Simulation summary

* orthorhombic Ca3GeBr2 (space group Immm): r2SCAN+rVV10 lowest optical vibration at Γ 64 cm⁻¹, highest vibration at Γ, with the longitudinal shift 252 cm⁻¹, mean frequency of the polar vibrations 85 cm⁻¹
* Y4O5Cl2 (space group R-3m): r2SCAN+D4 lowest optical vibration at Γ 53 cm⁻¹, highest vibration at Γ, with the longitudinal shift 587 cm⁻¹, least principal static permittivity 6.49
* Tl3AsTe3 (space group P1): r2SCAN+rVV10 lowest optical vibration at Γ 21 cm⁻¹, highest vibration at Γ, with the longitudinal shift 201 cm⁻¹
* monoclinic Te6O11Cl2 (space group P21): r2SCAN+D4 lowest optical vibration at Γ 29 cm⁻¹, highest vibration at Γ, with the longitudinal shift 817 cm⁻¹, least principal static permittivity 13.00
* SnP2S6 (space group R3): r2SCAN+rVV10 lowest optical vibration at Γ 97 cm⁻¹, highest vibration at Γ, with the longitudinal shift 597 cm⁻¹
* zinc-blende NaCl: r2SCAN+rVV10 lowest optical vibration at Γ 209 cm⁻¹, highest vibration at Γ, with the longitudinal shift 270 cm⁻¹, mean frequency of the polar vibrations 209 cm⁻¹
* monoclinic K4Ge(P2S6)2 (space group C2/c): r2SCAN+rVV10 lowest optical vibration at Γ 27 cm⁻¹, highest vibration at Γ, with the longitudinal shift 692 cm⁻¹
* cubic TlAgSe (space group F-43m): r2SCAN+rVV10 lowest optical vibration at Γ 65 cm⁻¹, top vibration frequency 103 cm⁻¹
* rhombohedral HfTiH3 (space group R3m): DFT-PBEsol lowest optical vibration at Γ 124 cm⁻¹, highest vibration at Γ, without the longitudinal shift 1421 cm⁻¹, frequency of H in step with its own copies 1262 cm⁻¹
* orthorhombic Na4Si5O12 (space group Ima2): r2SCAN+rVV10 lowest optical vibration at Γ 37 cm⁻¹, highest vibration at Γ, with the longitudinal shift 1282 cm⁻¹
* TlScTe2 (space group R-3m): r2SCAN+rVV10 lowest optical vibration at Γ 46 cm⁻¹, highest vibration at Γ, with the longitudinal shift 252 cm⁻¹
* zinc-blende GaSb (space group F-43m): r2SCAN+rVV10 lowest optical vibration at Γ 227 cm⁻¹, highest vibration at Γ, with the longitudinal shift 235 cm⁻¹, mean frequency of the polar vibrations 227 cm⁻¹
* monoclinic Zr(CN2)2 (space group C2/m): r2SCAN+rVV10 lowest optical vibration at Γ 153 cm⁻¹, highest vibration at Γ, with the longitudinal shift 2270 cm⁻¹
* monoclinic NaMgPO4 (space group P21/c): r2SCAN+rVV10 lowest optical vibration at Γ 72 cm⁻¹, highest vibration at Γ, with the longitudinal shift 1177 cm⁻¹
* rhombohedral In3Sn4P3S4 (space group R3m): r2SCAN+rVV10 lowest optical vibration at Γ 18 cm⁻¹, highest vibration at Γ, with the longitudinal shift 344 cm⁻¹
* tetragonal KGaSe2 (space group I4/mcm): r2SCAN+rVV10 lowest optical vibration at Γ 84 cm⁻¹, highest vibration at Γ, with the longitudinal shift 279 cm⁻¹
* Tl2CdSe2 (space group I-42d): r2SCAN+rVV10 lowest optical vibration at Γ 23 cm⁻¹, top vibration frequency 186 cm⁻¹
* tetragonal NaCu2NbS4 (space group P-42m): r2SCAN+rVV10 lowest optical vibration at Γ 87 cm⁻¹, highest vibration at Γ, with the longitudinal shift 470 cm⁻¹
* vacancy-ordered double perovskite Cs2SnBr6 (space group Fm-3m): r2SCAN+rVV10 lowest optical vibration at Γ 39 cm⁻¹, highest vibration at Γ, with the longitudinal shift 229 cm⁻¹, mean frequency of the polar vibrations 72 cm⁻¹
* rhombohedral Ba2BiNbO6 (space group R-3): r2SCAN+rVV10 lowest optical vibration at Γ 24 cm⁻¹, highest vibration at Γ, with the longitudinal shift 761 cm⁻¹
* tetragonal KAu2P (space group P4/nmm): r2SCAN+rVV10 lowest optical vibration at Γ 47 cm⁻¹, highest vibration at Γ, with the longitudinal shift 307 cm⁻¹
* orthorhombic GeSe (space group Cmcm): r2SCAN+rVV10 lowest optical vibration at Γ -119 cm⁻¹, highest vibration at Γ, with the longitudinal shift 235 cm⁻¹
* tetragonal Tl2HgGeSe4 (space group I-42m): r2SCAN+rVV10 lowest optical vibration at Γ 27 cm⁻¹, highest vibration at Γ, with the longitudinal shift 281 cm⁻¹
* monoclinic K2Na(BF4)3 (space group C2): r2SCAN+rVV10 lowest optical vibration at Γ 26 cm⁻¹, highest vibration at Γ, with the longitudinal shift 1194 cm⁻¹